First-principles data

We ran LAK on r2SCAN geometries on an O atom (of a hydroxyl; neighbours In at 2.15 Å (which has 5 O), In at 2.17 Å (5 O), In at 2.52 Å (6 O); H at 0.989 Å; 0.99 Å from the defect) at an O vacancy holding two H (charge +2; as one H on metal and a hydroxyl; the missing O was bonded to 4 In; nearest metals In at 2.0 Å, In at 2.3 Å, In at 2.4 Å, In at 2.9 Å and In at 4.0 Å) in amorphous In2O3 (remark: such values missed their lab check; a learned potential made the glass; the sign means little, as η is near 1) and found that its nuclear quadrupole coupling constant C_Q of ¹⁷O is 4.56 MHz and its asymmetry η$_Q$ of the quadrupole coupling tensor is 0.97.
We ran r2SCAN on an O atom (bonded to 4 In; 3.23 Å from the defect) at interstitial H (charge -1; as H on metal; nearest metals In at 1.7 Å, Ga at 2.4 Å, Ga at 2.9 Å, In at 2.9 Å and In at 3.2 Å) in amorphous In-Ga-Zn oxide (In:Ga:Zn = 3:1:1) (remark: such values missed their lab check; a learned potential made the glass; usually not the lowest form at this charge; the sign means little, as η is near 1) and found that its nuclear quadrupole coupling constant C_Q of ¹⁷O is 1.74 MHz and its asymmetry η$_Q$ of the quadrupole coupling tensor is 0.91.
When an O atom (of a hydroxyl; neighbours In at 2.15 Å (which has 3 O), In at 2.20 Å (6 O); H at 1.028 Å; 1.03 Å from the defect) at interstitial H (charge -1; as a hydroxyl; nearest metals In at 2.6 Å, In at 2.6 Å, In at 2.9 Å, In at 3.2 Å and In at 3.5 Å) in non-crystalline In-Ga oxide of metal composition In:Ga = 3:1 is calculated with r2SCAN (remark: such values missed their lab check; a learned potential made the glass; metals trap two of the electrons, and in HSE06 such forms are almost never as stable as charge +1), the nuclear quadrupole coupling constant C_Q of ¹⁷O is 6.31 MHz and the asymmetry η$_Q$ of the quadrupole coupling tensor is 0.17.
We ran r2SCAN with semicore states on an O atom (bonded to 2 Ga and 1 Zn at 1.83 to 1.91 Å) in amorphous In-Ga-Zn oxide (In:Ga:Zn = 2:3:1) (defect-free, quenched sample 6) (remark: such values missed their lab check; a learned potential made the glass) and found that its nuclear quadrupole coupling constant C_Q of ¹⁷O is 5.86 MHz.
We ran HSE06 on r2SCAN geometries on an O atom (bonded to 4 Zn; 3.46 Å from the defect) at an O vacancy (charge 0; the missing O was bonded to 1 In and 2 Zn; nearest metals In at 1.3 Å, Zn at 1.7 Å, Zn at 2.7 Å, Zn at 2.8 Å and Zn at 3.2 Å) in amorphous 5:1:6 indium-gallium-zinc oxide (remark: such values missed their lab check; a learned potential made the glass; includes a lasting rearrangement of the glass) and found that its nuclear quadrupole coupling constant C_Q of ¹⁷O is 1.76 MHz.
When an O atom (bonded to 4 Zn; 3.35 Å from the defect) at interstitial H (charge +1; as a hydroxyl; nearest metals Zn at 2.4 Å, Zn at 2.5 Å, In at 2.6 Å, In at 2.9 Å and Zn at 2.9 Å) in non-crystalline In-Zn oxide of metal composition In:Zn = 1:3 is calculated with r2SCAN (remark: such values missed their lab check; a learned potential made the glass; includes a lasting rearrangement of the glass), the nuclear quadrupole coupling constant C_Q of ¹⁷O is 2.81 MHz and the asymmetry η$_Q$ of the quadrupole coupling tensor is 0.73.
We ran r2SCAN on an O atom (bonded to 1 In and 2 Ga; 2.00 Å from the defect) at interstitial H (charge +1; as a hydroxyl; nearest metals Ga at 2.4 Å, Ga at 2.6 Å, Ga at 2.8 Å, In at 3.1 Å and Zn at 3.1 Å) in amorphous 2:1:1 indium-gallium-zinc oxide (remark: such values missed their lab check; a learned potential made the glass) and found that its nuclear quadrupole coupling constant C_Q of ¹⁷O is -3.95 MHz and its asymmetry η$_Q$ of the quadrupole coupling tensor is 0.88.
When an O atom (neighbours Ga at 1.83 Å (which has 3 O), Ga at 1.84 Å (4 O), Zn at 2.05 Å (4 O); 2.84 Å from the defect) at interstitial H (charge -1; as H on metal; nearest metals Ga at 1.6 Å, Zn at 2.1 Å, Zn at 2.8 Å, Ga at 2.9 Å and Zn at 3.5 Å) in non-crystalline Ga-Zn oxide of metal composition Ga:Zn = 2:1 is calculated with HSE06 on r2SCAN geometries (remark: such values missed their lab check; a learned potential made the glass; usually not the lowest form at this charge; includes a lasting rearrangement of the glass; the sign means little, as η is near 1), the nuclear quadrupole coupling constant C_Q of ¹⁷O is 5.12 MHz and the asymmetry η$_Q$ of the quadrupole coupling tensor is 0.95.
When an O atom (bonded to 3 Ga at 1.86 to 1.90 Å) (the 4th highest in coupling of 4 such) in am-Ga$_2$O$_3$ (defect-free quenched configuration #7) is calculated with r2SCAN with semicore states (remark: such values missed their lab check; a learned potential made the glass), the nuclear quadrupole coupling constant C_Q of ¹⁷O is 5.38 MHz.
When an O atom (bonded to 3 Ga; 2.68 Å from the defect) at an O vacancy with two H 3.9 and 4.1 Å away (charge 0; as two H on metals; the missing O was bonded to 3 Ga; the metals nearest to the vacant site are Ga at 2.1 Å, Ga at 2.1 Å, Ga at 2.8 Å, Ga at 2.9 Å and Ga at 2.9 Å) in non-crystalline In-Ga oxide of metal composition In:Ga = 1:5 is calculated with r2SCAN (remark: such values missed their lab check; a learned potential made the glass; includes a lasting rearrangement of the glass), the nuclear quadrupole coupling constant C_Q of ¹⁷O is 5.80 MHz and the asymmetry η$_Q$ of the quadrupole coupling tensor is 0.08.
When an O atom (bonded to 4 Ga; 2.77 Å from the defect) at an O vacancy holding one H (charge +1; as H on metal; the missing O was bonded to 1 In and 2 Ga; nearest metals Ga at 1.8 Å, Ga at 1.9 Å, In at 2.1 Å, Ga at 3.0 Å and Ga at 3.3 Å) in non-crystalline In-Ga oxide of metal composition In:Ga = 1:2 is calculated with r2SCAN (remark: such values missed their lab check; a learned potential made the glass), the nuclear quadrupole coupling constant C_Q of ¹⁷O is -2.93 MHz and the asymmetry η$_Q$ of the quadrupole coupling tensor is 0.68.
When an O atom (bonded to 1 Ga and 3 Zn; 2.89 Å from the defect) at an O vacancy holding one H (charge +1; as H on metal; the missing O was bonded to 5 Zn; nearest metals Zn at 2.1 Å, Zn at 2.1 Å, Zn at 2.4 Å, Zn at 2.4 Å and Zn at 2.8 Å) in amorphous Ga-Zn oxide (Ga:Zn = 1:5) is calculated with LAK on r2SCAN geometries (remark: such values missed their lab check; a learned potential made the glass), the nuclear quadrupole coupling constant C_Q of ¹⁷O is -3.79 MHz.
We ran HSE06 on r2SCAN geometries on an O atom (bonded to 1 In and 2 Ga; to 1 In, 2 Ga and 1 Zn without the defect; 3.14 Å from the defect) at an O vacancy (charge 0; the missing O was bonded to 2 In and 2 Ga; nearest metals Ga at 1.8 Å, In at 1.9 Å, Ga at 2.4 Å, In at 2.6 Å and Ga at 3.4 Å) in low-density a-InGaZnO$_4$ model with ρ = 5.53 g·cm⁻³ (remark: such values missed their lab check; a learned potential made the glass) and found that its nuclear quadrupole coupling constant C_Q of ¹⁷O is 4.95 MHz.
When an O atom (bonded to 4 In; 3.80 Å from the defect) at interstitial H (charge -1; as a hydroxyl; nearest metals In at 2.5 Å, In at 2.5 Å, In at 2.7 Å, Zn at 2.8 Å and In at 2.9 Å) in non-crystalline In-Zn oxide of metal composition In:Zn = 1:1 is calculated with r2SCAN (remark: such values missed their lab check; a learned potential made the glass; it may ionize in a larger cell; metals trap two of the electrons, and in HSE06 such forms are almost never as stable as charge +1), the nuclear quadrupole coupling constant C_Q of ¹⁷O is 2.43 MHz and the asymmetry η$_Q$ of the quadrupole coupling tensor is 0.79.
When an O atom (bonded to 3 In and 1 Ga; to 2 In and 1 Ga without the defect; 3.44 Å from the defect) at interstitial H (charge +1; as a hydroxyl; nearest metals Ga at 2.7 Å, In at 2.7 Å, In at 2.8 Å, In at 2.9 Å and In at 3.0 Å) in amorphous 4:1:1 indium-gallium-zinc oxide is calculated with r2SCAN (remark: such values missed their lab check; a learned potential made the glass; includes a lasting rearrangement of the glass), the nuclear quadrupole coupling constant C_Q of ¹⁷O is -2.22 MHz and the asymmetry η$_Q$ of the quadrupole coupling tensor is 0.72.
We ran HSE06 on r2SCAN geometries on an O atom (bonded to 1 Ga and 2 Zn; 3.45 Å from the defect) at an O vacancy with one H 2.1 Å away (charge +1; as H on metal; the missing O was bonded to 3 Ga; the metals nearest to the vacant site are Ga at 1.9 Å, Ga at 2.2 Å, Ga at 2.4 Å, Zn at 2.6 Å and Zn at 2.7 Å) in non-crystalline Ga-Zn oxide of metal composition Ga:Zn = 1:2 (remark: such values missed their lab check; a learned potential made the glass) and found that its nuclear quadrupole coupling constant C_Q of ¹⁷O is 5.22 MHz.
We ran r2SCAN on an O atom (bonded to 4 Zn; 3.36 Å from the defect) at an O vacancy holding two H (charge 0; as two H on metals; the missing O was bonded to 2 In and 2 Zn; nearest metals Zn at 2.1 Å, Zn at 2.1 Å, In at 2.2 Å, In at 2.8 Å and Zn at 3.2 Å) in non-crystalline In-Zn oxide of metal composition In:Zn = 1:5 (remark: such values missed their lab check; a learned potential made the glass) and found that its nuclear quadrupole coupling constant C_Q of ¹⁷O is -2.77 MHz and its asymmetry η$_Q$ of the quadrupole coupling tensor is 0.27.
When an O atom (bonded to 3 In; 3.83 Å from the defect) at interstitial H (charge -1; as H on metal; nearest metals Ga at 1.6 Å, In at 2.0 Å, Ga at 2.7 Å, In at 2.7 Å and Ga at 3.3 Å) in amorphous In-Ga oxide (In:Ga = 1:1) is calculated with HSE06 on r2SCAN geometries (remark: such values missed their lab check; a learned potential made the glass; usually not the lowest form at this charge), the nuclear quadrupole coupling constant C_Q of ¹⁷O is 4.59 MHz.
When an O atom (neighbours Zn at 1.92 Å (which has 4 O), Zn at 1.97 Å (4 O), In at 2.19 Å (5 O), In at 2.20 Å (6 O); 2.67 Å from the defect) at an O vacancy holding one H (charge +1; as H on metal; the missing O was bonded to 2 In and 2 Zn; nearest metals Zn at 2.0 Å, In at 2.1 Å, In at 2.4 Å, Zn at 2.5 Å and Zn at 3.5 Å) in amorphous 2:1:3 indium-gallium-zinc oxide is calculated with r2SCAN (remark: such values missed their lab check; a learned potential made the glass; the sign means little, as η is near 1), the nuclear quadrupole coupling constant C_Q of ¹⁷O is -1.45 MHz and the asymmetry η$_Q$ of the quadrupole coupling tensor is 0.82.
When an O atom (of a hydroxyl; neighbours Ga at 1.86 Å (which has 5 O), Zn at 1.94 Å (4 O); H at 0.983 Å; 0.98 Å from the defect) at interstitial H (charge -1; as a hydroxyl; nearest metals Zn at 2.4 Å, Ga at 2.5 Å, Ga at 2.6 Å, Zn at 2.7 Å and Ga at 3.0 Å) in non-crystalline Ga-Zn oxide of metal composition Ga:Zn = 1:1 is calculated with HSE06 on r2SCAN geometries (remark: such values missed their lab check; a learned potential made the glass; metals trap two of the electrons; includes a lasting rearrangement of the glass; the sign means little, as η is near 1), the nuclear quadrupole coupling constant C_Q of ¹⁷O is 5.98 MHz and the asymmetry η$_Q$ of the quadrupole coupling tensor is 0.85.
When an O atom (bonded to 1 In and 2 Zn; 3.78 Å from the defect) at interstitial H (charge +1; as a hydroxyl; nearest metals Zn at 2.3 Å, In at 2.6 Å, In at 2.7 Å, In at 2.7 Å and In at 2.8 Å) in amorphous In-Zn oxide (In:Zn = 2:1) is calculated with r2SCAN (remark: such values missed their lab check; a learned potential made the glass; the structure isn't a minimum in HSE06), the nuclear quadrupole coupling constant C_Q of ¹⁷O is 4.48 MHz and the asymmetry η$_Q$ of the quadrupole coupling tensor is 0.17.
When an O atom (bonded to 2 Ga and 1 Zn; 3.44 Å from the defect) at interstitial H (charge +1; as a hydroxyl; nearest metals Ga at 2.3 Å, Zn at 2.3 Å, Ga at 2.4 Å, Ga at 2.5 Å and In at 2.8 Å) in amorphous 1:4:1 indium-gallium-zinc oxide is calculated with LAK on r2SCAN geometries (remark: such values missed their lab check; a learned potential made the glass), the nuclear quadrupole coupling constant C_Q of ¹⁷O is 5.88 MHz.
We ran HSE06 on r2SCAN geometries on an O atom (neighbours Ga at 1.85 Å (which has 4 O), Zn at 2.01 Å (3 O), Zn at 2.07 Å (5 O), Ga at 2.13 Å (5 O); 2.76 Å from the defect) at an O vacancy (charge 0; the missing O was bonded to 1 Ga and 3 Zn; nearest metals Zn at 1.7 Å, Zn at 1.7 Å, Zn at 1.9 Å, Ga at 2.1 Å and Ga at 3.3 Å) in amorphous 1:3:6 indium-gallium-zinc oxide (remark: such values missed their lab check; a learned potential made the glass) and found that its nuclear quadrupole coupling constant C_Q of ¹⁷O is -2.90 MHz and its asymmetry η$_Q$ of the quadrupole coupling tensor is 0.43.
We ran r2SCAN with semicore states on an O atom (bonded to 1 In and 3 Zn at 1.93 to 2.20 Å) in non-crystalline In-Zn oxide of metal composition In:Zn = 1:2 (defect-free quenched configuration #7) (remark: such values missed their lab check; a learned potential made the glass) and found that its nuclear quadrupole coupling constant C_Q of ¹⁷O is 1.15 MHz.